First-principles data

Crystal  System  Functional  Remark  Adsorption energy before reaction (negative if bound) [eV]  Reaction energy (from the separated reactants to the product) [eV]
α-cristobalite SiO2(101) with 4.9 Q3 silanols per nm²  etch step (*NH)3SiF + H(g) → (*NH)2SiF• + *NH2 (H• breaking the Si-N back bond, from the N side; NH in place of three of the site's O neighbours), 1.63 nm² cell  HSE06-D3(BJ)//r2SCAN+rVV10  not checked against measurements  0.03  0.31
Si(100)-(2×1), with one Cl on each dimer atom  etch step (*Ge)2(*GeCl)SiCl + HCl(g) → (*Ge)2SiCl2 + *GeHCl (HCl breaking the Si-Ge dimer bond; Ge in place of three of the site's Si neighbours), 1.18 nm² cell  r2SCAN+rVV10  not checked against measurements  -0.18  0.05
H-terminated Si(001)-(2×1)  reaction SiHCl(g) + H* → SiH2Cl* (insertion in a surface bond) at a surface Ge atom next to Ge, 2.36 nm² cell  ωB97M-V//r2SCAN+rVV10  not checked against measurements  -0.71  -2.43